First-principles data

At the MACE-MPA-0 (machine-learned potential) level, PbSnGeSiO₈ (Pmmm) (remark: doubtful: the cell and its end members may not have kept one structure) shows an energy of mixing from Sn2GeSiO8 and Pb2GeSiO8 in the Pmmm structure of -4.484 meV/atom.